HSE06 on r2SCAN geometries run on GaSb in F-43m, Mg on Ga's site at the Sb core of the 30° Shockley partial, Burgers vector 1/6⟨112⟩, line along ⟨110⟩, glide plane (111), core structure: glide set, with its core atoms paired along the line, one defect per 17.3 Å of line (remark: the same calculation in r2SCAN missed its lab check in Si; includes the potential of a charged line, which depends on the cell; an electronic state is unsure) finished: binding energy to the dislocation (positive if they attract, Fermi level 0.1 eV above the valence band) = 0.48 eV, binding energy to the dislocation (positive if they attract, Fermi level 0.65 eV above the valence band) = 0.48 eV
r2SCAN on PBEsol geometries run on Cu in #225, Os on Cu's site at the 1/2⟨110⟩ 60° dislocation, b = 1/2⟨110⟩, line direction ⟨110⟩, slip plane (111), defect spacing of 7.6 Å along the line (remark: this method missed its lab check) finished: binding energy to the dislocation (positive if they attract) = 0.06 eV
HSE06 on r2SCAN geometries run on ZnTe in #216, interstitial H at the Te core of the 30° Shockley partial, dislocation with b = 1/6⟨112⟩ and u = ⟨110⟩ on the (111) slip plane, lowest-energy core found, one defect per 17.3 Å of dislocation (remark: the same calculation in r2SCAN missed its lab check in Si; includes the potential of a charged line, which depends on the cell) finished: binding energy to the dislocation (positive if they attract, Fermi level 0.5 eV above the valence band) = 1.46 eV, binding energy to the dislocation (positive if they attract, Fermi level 2.08 eV above the valence band) = 0.09 eV
dielectric-dependent r2SCAN hybrid on r2SCAN geometries run on Si in #227, interstitial Zr at the Lomer edge dislocation, Burgers vector 1/2⟨110⟩, line along ⟨110⟩, glide plane (001), core structure: 5/7 ring, one defect per 15.4 Å of line (remark: the same calculation in r2SCAN missed its lab check; may be much too strong, as the cell's other dislocations add to the shear; the crystal between the cell's cores is strongly sheared) finished: binding energy to the dislocation (positive if they attract, Fermi level at mid-gap, charge 0 at the core and +1 in the bulk) = 1.86 eV
r2SCAN run on GaN in P63mc, Cd on Ga's site at the threading screw (c-type) dislocation, Burgers vector [0001], line along [0001], lowest core structure found, one defect per 10.4 Å of line (remark: this method missed its lab check in Si) finished: binding energy to the dislocation (positive if they attract, Fermi level at mid-gap, charge 0 at the core and -1 in the bulk) = 1.39 eV, binding energy to the dislocation (positive if they attract, charge +1) = 3.38 eV, binding energy to the dislocation (positive if they attract, charge 0) = 2.36 eV, binding energy to the dislocation (positive if they attract, charge -1) = 1.33 eV
HSE06 on r2SCAN geometries run on SiC in P63mc, W on Si's site at the C core of the basal 30° Shockley partial, 4H polytype, Burgers vector 1/3⟨1-100⟩, line along ⟨11-20⟩, glide plane (0001), core structure: glide set, with its core atoms paired along the line, one defect per 12.3 Å of line (remark: the same calculation in r2SCAN missed its lab check in Si) finished: binding energy to the dislocation (positive if they attract, Fermi level at mid-gap, charge 0 at the core and +1 in the bulk) = 1.35 eV, binding energy to the dislocation (positive if they attract, charge +2) = 0.67 eV, binding energy to the dislocation (positive if they attract, charge +1) = 1.16 eV, binding energy to the dislocation (positive if they attract, charge 0) = 1.47 eV
HSE06 on r2SCAN geometries run on C in #227, Ge on C's site at the perfect 60° dislocation, Burgers vector 1/2⟨110⟩, line along ⟨110⟩, glide plane (111), core structure: glide set, with a 5/7 ring and its core atoms paired along the line, one defect per 10.1 Å of line (remark: the same calculation in r2SCAN missed its lab check in Si) finished: binding energy to the dislocation (positive if they attract, charge 0) = 4.97 eV
RPBE on PBEsol geometries run on Ta in #229, interstitial F at the ⟨100⟩ edge dislocation, dislocation with b = ⟨100⟩ lying along ⟨011⟩ in the (011) slip plane, defect–image distance 9.3 Å along the line (remark: the same calculation in r2SCAN missed its lab check) finished: binding energy to the dislocation (positive if they attract) = 1.74 eV
HSE06 on r2SCAN geometries run on AlN in #186, V on Al's site at the threading edge (a-type) dislocation, Burgers vector 1/3⟨11-20⟩, line along [0001], glide plane (1-100), core structure: 4 ring, one defect per 10.0 Å of line (remark: the same calculation in r2SCAN missed its lab check in Si; the clean core has a lower form, which was corrected for) finished: binding energy to the dislocation (positive if they attract, charge 0) = 1.41 eV, binding energy to the dislocation (positive if they attract, charge +2) = 1.22 eV, binding energy to the dislocation (positive if they attract, charge +1) = 1.01 eV, binding energy to the dislocation (positive if they attract, charge -1) = 2.69 eV
r2SCAN run on BAs in F-43m, Au on B's site at the B core of the 90° Shockley partial, Burgers vector 1/6⟨112⟩, line along ⟨110⟩, glide plane (111), core structure: glide set, with the double-period reconstruction, one defect per 13.5 Å of line (remark: this method missed its lab check in Si) finished: binding energy to the dislocation (positive if they attract, Fermi level 0.11 eV above the valence band) = 2.47 eV, binding energy to the dislocation (positive if they attract, Fermi level 0.54 eV above the valence band) = 2.20 eV
HSE06 on r2SCAN geometries run on ZnS in #216, Cu on Zn's site at the perfect screw dislocation, Burgers vector 1/2⟨110⟩, line along ⟨110⟩, core structure: shuffle set, in the middle of a six-membered ring, one defect per 15.2 Å of line (remark: the same calculation in r2SCAN missed its lab check in Si) finished: binding energy to the dislocation (positive if they attract, charge -1) = 0.20 eV, binding energy to the dislocation (positive if they attract, charge 0) = 0.53 eV
dielectric-dependent r2SCAN hybrid on r2SCAN geometries run on InP in F-43m, Bi on P's site at the In core of the 30° Shockley partial, Burgers vector 1/6⟨112⟩, line along ⟨110⟩, glide plane (111), core structure: glide set, with its core atoms paired along the line, one defect per 16.7 Å of line (remark: the same calculation in r2SCAN missed its lab check in Si) finished: binding energy to the dislocation (positive if they attract, charge 0) = 0.43 eV
HSE06 on r2SCAN geometries run on ZnO in #186, Zn vacancy at the threading screw (c-type) dislocation, [0001] Burgers vector, [0001] line, energetically preferred core among those found, defect–defect distance along the line 10.4 Å (remark: the same calculation in r2SCAN missed its lab check in Si) finished: binding energy to the dislocation (positive if they attract, Fermi level at mid-gap, charge 0 at the core and -2 in the bulk) = 3.78 eV, binding energy to the dislocation (positive if they attract, charge 0) = 4.74 eV, binding energy to the dislocation (positive if they attract, charge -1) = 3.16 eV, binding energy to the dislocation (positive if they attract, charge -2) = 1.99 eV
r2SCAN run on CdTe in F-43m, interstitial Ag at the Te core of the 30° Shockley partial, Burgers vector 1/6⟨112⟩, line along ⟨110⟩, glide plane (111), lowest core structure found, one defect per 18.5 Å of line (remark: this method missed its lab check in Si; includes the potential of a charged line, which depends on the cell) finished: binding energy to the dislocation (positive if they attract, charge +1) = 1.13 eV
HSE06 on r2SCAN geometries run on AlP in #216, Mg on Al's site at the P core of the 30° Shockley partial, Burgers vector 1/6⟨112⟩, line along ⟨110⟩, glide plane (111), core structure: glide set, with its core atoms paired along the line, one defect per 15.5 Å of line (remark: the same calculation in r2SCAN missed its lab check in Si; includes the potential of a charged line, which depends on the cell) finished: binding energy to the dislocation (positive if they attract, Fermi level 1.08 eV above the valence band) = 0.65 eV, binding energy to the dislocation (positive if they attract, Fermi level 1.72 eV above the valence band) = 0.65 eV
RPBE on PBEsol geometries run on Pt in #225, Au on Pt's site at the 1/2⟨110⟩ 60° dislocation, b = 1/2⟨110⟩, line direction ⟨110⟩, slip plane (111), defect spacing of 8.3 Å along the line (remark: the same calculation in r2SCAN missed its lab check in other metals) finished: binding energy to the dislocation (positive if they attract) = 0.25 eV